Calculated properties

SOGGA run on Pt6ZnSb (space group P4/mmm), neutral Pt vacancy (next to 8 Pt and 4 Zn), 32-atom cell finished: density of states within about 0.4 eV of the Fermi energy = 0.523 states/eV per atom
DFT (PBEsol) run on CoNi7 (space group P-6m2), neutral Co-on-Ni antisite (site 3 of 3), 24-atom cell finished: density of states within about 0.4 eV of the Fermi energy = 1.436 states/eV per atom, degree of spin polarisation around EF = -70.96 %, M_tot per cell = 19.98 Bohr magnetons, largest atomic spin magnetic moment = 1.791 Bohr magnetons
DFT (r2SCAN) run on Ca1 La3 Te4 (space group Cmmm), point defect Va_Ca⁰, supercell of 32 atoms finished: density of states within about 0.4 eV of the Fermi energy = 0.555 states/eV per atom
SOGGA run on NiPd2Tl (space group P4/mmm) finished: density of states within about 0.4 eV of the Fermi energy = 1.065 states/eV per atom, degree of spin polarisation around EF = -31.18 %, largest atomic spin magnetic moment = 0.420 Bohr magnetons
DFT (PBEsol) run on filled skutterudite YFe4P12, point defect Se_P, 4.17% Se-doped finished: density of states within about 0.4 eV of the Fermi energy = 0.448 states/eV per atom
vdW-DF-C09 run on SnSb3 (space group R-3m), Pb substituting for Sb, 1 in 24 finished: density of states within about 0.4 eV of the Fermi energy = 0.384 states/eV per atom
hybrid DFT (HSE06) run on Al3 Au8 La3 (space group P-1), point defect Va_Au⁰ (site 4 of 4), supercell of 28 atoms finished: density of states within about 0.4 eV of the Fermi energy = 0.445 states/eV per atom
HSEsol run on Al7 Cu1 (space group Fm-3m) (remark: doubtful: the k-mesh, or the interpolation on it, may be too coarse) finished: density of states within about 0.4 eV of the Fermi energy = 0.296 states/eV per atom
TPSS run on Sc1 Ta8 V15 (space group R-3m) finished: density of states within about 0.4 eV of the Fermi energy = 1.327 states/eV per atom
DFT (PBEsol) run on quadruple perovskite LaFe4Cu3O12, point defect Va_Cu⁰, supercell of 40 atoms finished: density of states within about 0.4 eV of the Fermi energy = 0.528 states/eV per atom, degree of spin polarisation around EF = -16.83 %, M_tot per cell = 20.71 Bohr magnetons, largest atomic spin magnetic moment = 2.178 Bohr magnetons
HSE12 run on ZrNbSe2Te2 (space group P2/m), neutral Te vacancy, 24-atom cell finished: density of states within about 0.4 eV of the Fermi energy = 0.258 states/eV per atom
HSEsol run on Pd2 Pt9 Ti1 (space group P4/mmm) finished: density of states within about 0.4 eV of the Fermi energy = 0.783 states/eV per atom
DFT (PBEsol) run on TiTa2Nb3C3 (space group R3), Zr substituting for Ti, 1 in 4 finished: density of states within about 0.4 eV of the Fermi energy = 0.562 states/eV per atom
PBEsol+U run on C1 Ni3 (space group R-3c) finished: density of states within about 0.4 eV of the Fermi energy = 0.422 states/eV per atom
DFT (r2SCAN) run on ScIrCoGa (space group F-43m), Zr substituting for Sc, 1 in 8 finished: density of states within about 0.4 eV of the Fermi energy = 0.399 states/eV per atom, largest atomic spin magnetic moment = 0.951 Bohr magnetons
DFT (r2SCAN) run on Ga3 Mg1 Ni4 (space group R-3m), point defect In_Ga (8-fold site), substituted fraction x = 1/12 finished: density of states within about 0.4 eV of the Fermi energy = 0.472 states/eV per atom